Computed values

Ir hopping along the Rh/TiN coincidence interface (Rh(111) ∥ TiN(111), Ti-terminated), matched at 16:13 surface cells, rotated by 13.9°, TiN strained by -0.4% and -0.4%
functional: PBEsol
remark: the same calculation in r2SCAN missed its lab check; an idealized interface; metastable, as the host can rebuild around the defect
activation energy for migration of the Ir–vacancy pair on Rh sites along [-101]: 2.19 eV
activation energy for migration of the Ir–vacancy pair on Rh sites along [1-21]: 2.19 eV